AlAs, (110)-oriented slab, about 8 Å thick by DFT-PBEsol -> lattice parameter a 4.017 angstrom, lattice parameter b 5.680 angstrom, ⟨dNN⟩ 2.438 angstrom, geometric thickness (center to center of the outermost atoms) 6.523 angstrom
Ti4C3N [Pm-3m], Bi substituting for Ti (next to 4 C and 2 N), 1 in 16 by DFT-PBEsol -> lattice parameter a 4.330 angstrom, average distance from the impurity site to the 6 nearest atoms 2.291 angstrom, relative change in mean atomic volume 4.262 %
Au [Im-3m] by DFT-PBE -> lattice parameter a 3.304 angstrom, density 18.14 g cm⁻³, ⟨dNN⟩ 2.861 angstrom, avg. distance from Au to its 8 NNs 2.861 angstrom; vs measured: Au (ccp, Fm-3m): density 19.32 g/cm³ (293 K)
rock-salt SrS [Fm-3m] by DFT-r2SCAN -> lattice parameter a 6.043 angstrom; vs measured: a = 6.02 Å (298 K)